First-principles data

a missing Si atom near the SiO₂/4H-SiC(11̄00) interface (depth 0.2 Å on the 4H-SiC side of interface 2, 3C+1O coordination) was studied in HISS (remark: one site in one model; the defect moves or rebonds away from this site; the same calculation in HSE06 missed its lab check), where its trap energy E_T − E_V for the +2/+1 transition, with E_V of 4H-SiC equals 1.34 eV, its trap energy E_T − E_V for the +1/0 transition, with E_V of 4H-SiC equals 2.19 eV and its trap energy E_T − E_V for the 0/-2 transition, with E_V of 4H-SiC equals 2.40 eV.